Simulation summary

At the HSE06 ΔSCF on r2SCAN+rVV10 geometries level, a surface Hf atom (bonded to 5 O and F, and to Cl of the adsorbate; 3.2 Å below the adsorbate-free surface's top heavy atom) beside reacted MoO2Cl2 (split into ClMoO2 (on Hf and O) and Cl (on Hf)) on amorphous HfO2 with 6.7 F per nm² (coverage 0.84 per nm²) (remark: its lab check passed, but had no case like this; one small patch, and a learned potential made the glass; the surface is metastable, as it has a lower form; its calibration, in a metal, may not carry over; other products may be lower; less sure for a transition metal in a compound) shows a Hf 4f7/2 binding energy (referenced to the vacuum level of the adsorbate-free surface, calibrated to one measured line) of 22.14 eV.